First-principles data

compound, symmetry, theory, result
InGeTe3, P-31m, r²SCAN, rms deviation of germanium atoms from their equilibrium positions along one axis at 0 K 4.4 pm; rms deviation of germanium atoms from their equilibrium positions along one axis at 300 K 11.6 pm; rms deviation of indium atoms from their equilibrium positions along one axis at 0 K 4.6 pm; rms deviation of indium atoms from their equilibrium positions along one axis at 300 K 13.9 pm; rms deviation of tellurium atoms from their equilibrium positions along one axis at 0 K 4.2 pm; rms deviation of tellurium atoms from their equilibrium positions along one axis at 300 K 12.3 pm
hexagonal GaInO₃, -, r²SCAN, rms deviation of oxygen atoms from their equilibrium positions along one axis at 0 K 5.2 pm; rms deviation of oxygen atoms from their equilibrium positions along one axis at 300 K 7.1 pm; rms deviation of gallium atoms from their equilibrium positions along one axis at 0 K 3.5 pm; rms deviation of gallium atoms from their equilibrium positions along one axis at 300 K 5.9 pm; rms deviation of indium atoms from their equilibrium positions along one axis at 0 K 3.3 pm; rms deviation of indium atoms from their equilibrium positions along one axis at 300 K 6.6 pm
Mg₃Nb₂O₈, C2/m, r²SCAN, rms deviation of oxygen atoms from their equilibrium positions along one axis at 0 K 5.5 pm; rms deviation of oxygen atoms from their equilibrium positions along one axis at 300 K 8.0 pm; rms deviation of magnesium atoms from their equilibrium positions along one axis at 0 K 5.0 pm; rms deviation of magnesium atoms from their equilibrium positions along one axis at 300 K 7.4 pm; rms deviation of niobium atoms from their equilibrium positions along one axis at 0 K 3.3 pm; rms deviation of niobium atoms from their equilibrium positions along one axis at 300 K 6.4 pm
ordered Ga₀.₂Al₀.₈P, Imm2, r²SCAN, rms deviation of aluminum atoms from their equilibrium positions along one axis at 0 K 5.1 pm; rms deviation of aluminum atoms from their equilibrium positions along one axis at 300 K 8.5 pm; rms deviation of phosphorus atoms from their equilibrium positions along one axis at 0 K 4.8 pm; rms deviation of phosphorus atoms from their equilibrium positions along one axis at 300 K 8.0 pm; rms deviation of gallium atoms from their equilibrium positions along one axis at 0 K 4.2 pm; rms deviation of gallium atoms from their equilibrium positions along one axis at 300 K 8.5 pm
MgInAlF6, P312, r²SCAN, rms deviation of fluorine atoms from their equilibrium positions along one axis at 0 K 6.5 pm; rms deviation of fluorine atoms from their equilibrium positions along one axis at 300 K 13.4 pm; rms deviation of magnesium atoms from their equilibrium positions along one axis at 0 K 5.5 pm; rms deviation of magnesium atoms from their equilibrium positions along one axis at 300 K 11.8 pm; rms deviation of aluminum atoms from their equilibrium positions along one axis at 0 K 5.0 pm; rms deviation of aluminum atoms from their equilibrium positions along one axis at 300 K 11.3 pm
AcN₆TmW₂, C2/c, r²SCAN, rms deviation of actinium atoms from their equilibrium positions along one axis at 0 K 3.0 pm; rms deviation of actinium atoms from their equilibrium positions along one axis at 300 K 7.6 pm
wakefieldite (O₄VY), -, r²SCAN, rms deviation of oxygen atoms from their equilibrium positions along one axis at 0 K 6.1 pm; rms deviation of oxygen atoms from their equilibrium positions along one axis at 300 K 9.6 pm; rms deviation of vanadium atoms from their equilibrium positions along one axis at 0 K 3.7 pm; rms deviation of vanadium atoms from their equilibrium positions along one axis at 300 K 6.6 pm; rms deviation of yttrium atoms from their equilibrium positions along one axis at 0 K 3.5 pm; rms deviation of yttrium atoms from their equilibrium positions along one axis at 300 K 6.7 pm
antiperovskite BiCa₃N, Pm-3m, r²SCAN, rms deviation of nitrogen atoms from their equilibrium positions along one axis at 0 K 5.9 pm; rms deviation of nitrogen atoms from their equilibrium positions along one axis at 300 K 8.1 pm; rms deviation of calcium atoms from their equilibrium positions along one axis at 0 K 5.2 pm; rms deviation of calcium atoms from their equilibrium positions along one axis at 300 K 9.4 pm; rms deviation of bismuth atoms from their equilibrium positions along one axis at 0 K 3.4 pm; rms deviation of bismuth atoms from their equilibrium positions along one axis at 300 K 8.8 pm